formula & case & method & remark & result \\
\hline
(10-10) face of beta-Si3N4 carrying 4.5 NH2 and 4.5 NH groups per square nanometer & etch step (*N)3SiF + HF(g) → (*N)2SiF2 + *NH (HF breaking the Si-N back bond), 1.32 nm² supercell & r²SCAN+rVV10 & charges from the smooth valence density & combined Bader charge at the saddle point of the atoms originally in the gas phase -0.21 e; net charge of the gas-derived atoms from Bader analysis of the adsorbed product state -0.41 e \\
bare (010) surface of β-Ga2O3 & etch step Cl2(g) → Cl (on 1 O) + Cl (on 2 Ga), with the surface's O-Ga formed (Cl2 breaking its Cl-Cl bond), 1.37 nm² supercell & r²SCAN+rVV10 & the surface is metastable, as it has a lower form; charges from the smooth valence density & combined Bader charge at the saddle point of the atoms originally in the gas phase -0.24 e; net charge of the gas-derived atoms from Bader analysis of the adsorbed product state -0.35 e \\
clean InP(110) slab & reaction Ga(C2H5)3(g) → Ga(C2H5)2* + C2H5* (dissociative adsorption; Ga(C2H5)2 goes to the P atom and C2H5 to the In atom) at two bonded surface atoms (bare In and bare P), 1.47 nm² surface cell & r²SCAN+rVV10 & charges from the smooth valence density & Q_Bader (gas-derived atoms, transition state) 0.00 e; adsorbed-product Bader charge summed over the atoms from the gas 0.02 e \\
AlN(10-10) with all outermost Al and N atoms singly capped by F and H respectively & etch step *NH + HI(g) → I (on 1 Al) + *NH-H (HI splitting its H-I bond), 0.93 nm² supercell & r²SCAN+rVV10 & charges from the smooth valence density & combined Bader charge at the saddle point of the atoms originally in the gas phase -0.18 e; net charge of the gas-derived atoms from Bader analysis of the adsorbed product state -0.24 e \\
unterminated a-InGaZnO4 slab & etch step COF2(g) → COF (on 1 Ga and 1 O) + F (on 2 Zn), with the surface's O-Ga and In-O formed (COF2 breaking its C-F bond), 1.16 nm² supercell & r²SCAN+rVV10 & one patch of a glass that a learned potential made; the saddle covers only a later part of the step; charges from the smooth valence density & combined Bader charge at the saddle point of the atoms originally in the gas phase -0.20 e \\
bare GaAs(110) slab & etch step CH3Cl(g) → CH3 (on 1 As) + Cl (on 1 Ga) (CH3Cl breaking its C-Cl bond), 1.35 nm² supercell & r²SCAN+rVV10 & charges from the smooth valence density & combined Bader charge at the saddle point of the atoms originally in the gas phase -0.18 e; net charge of the gas-derived atoms from Bader analysis of the adsorbed product state -0.78 e \\
bare GeO2 rutile (110) & etch step *GeF3 + HF(g) → *GeF3-F + H (on 1 O) (HF splitting its H-F bond; once the site has reacted with 3 HF), 1.07 nm² supercell & r²SCAN+rVV10 & sensitive to the slab's thickness; charges from the smooth valence density & net charge of the gas-derived atoms from Bader analysis of the adsorbed product state -0.05 e \\
bare bixbyite Y2O3(111) & etch step CH3F(g) → CH3 (on 1 O) + F (on 3 Y) (CH3F breaking its C-F bond), 1.94 nm² cell & r²SCAN+rVV10 & charges from the smooth valence density & combined Bader charge at the saddle point of the atoms originally in the gas phase -0.23 e; net charge of the gas-derived atoms from Bader analysis of the adsorbed product state -0.34 e \\